| compound | symmetry | case | method | remark | WF [eV] | experimental value |
|---|---|---|---|---|---|---|
| Ti3Ir2NiInAl2 (010) | Amm2 | 12.5 Å film | DFT (PBEsol) | - | 4.39 | - |
| AuCu5 | Cmmm | (100) surface, 7.3 Å film | r2SCAN meta-GGA | doubtful: the k-mesh, or the interpolation on it, may be too coarse | 4.65 | - |
| ruthenium iridium oxide Ru2IrO6 | P-3m1 | (0001) face, 8.2 Å film | DFT-LDA | - | 5.73 | - |
| TaCo2Ga | Fm-3m | (110) surface, 8.3 Å film | HSE06 hybrid DFT | doubtful | 4.73 | - |
| W-Mo compound W3Mo | I4/mmm | (100) face, 6.7 Å film | DFT (PBEsol) | - | 4.86 | - |
| Sc-Zn-Ga compound Sc2ZnGa | - | (110) surface slab, about 9 Å thick, with In for the outermost Ga | WC | - | 3.93 | - |
| SrAgCu2Sb2 | P-3m1 | (10-10) surface, 7.6 Å film | DFT (PBEsol) | - | 4.51 | - |
| barium boride (110) | Pm-3m | 6.0 Å film | DFT (PBEsol) | doubtful | 4.47 | BaB6 (Pm-3m): work function 3.4 eV (thermionic emission) |
| V-W compound VW3 | Fm-3m | (110) face, 6.6 Å film | mBEEF | - | 4.88 | - |
| Co-Cu compound Co3Cu4 | Imm2 | (010) face, 8.9 Å film | BLYP | - | 4.17 | - |
| CaAu2Al | R-3m | (11-20) surface, 6.7 Å film | r2SCAN+D3(BJ)-ATM | - | 3.09 | - |
| Ca-Cu-Zn-Al compound CaCuZnAl | R3m | (11-20) face, 8.5 Å film | MS-PBEl | - | 3.85 | - |